{"formula": "Rb2Hg2TeO6", "sg": "C2/m, monoclinic", "xc": "r2SCAN meta-GGA", "E_f [eV atom⁻¹]": -1.08}
{"formula": "Hf3Zr3RhSb2", "sg": "P-62m, hexagonal", "xc": "r2SCAN meta-GGA", "E_f [eV atom⁻¹]": -0.72}